{"formula": "Rb6Na2Sb2S9", "sg": "P-3m1, no. 164", "xc": "r²SCAN", "net magnetic moment μ [μ_B/atom]": 0.0}
{"formula": "CsAu(IO3)4", "sg": "P1, no. 1", "xc": "r²SCAN", "net magnetic moment μ [μ_B/atom]": 0.0}
{"formula": "VOBr", "sg": "Pmmn, no. 59", "xc": "r²SCAN+rVV10", "net magnetic moment μ [μ_B/atom]": 0.0}
{"formula": "CdTaVO6", "sg": "Cm, no. 8", "xc": "r²SCAN+rVV10", "net magnetic moment μ [μ_B/atom]": 0.0}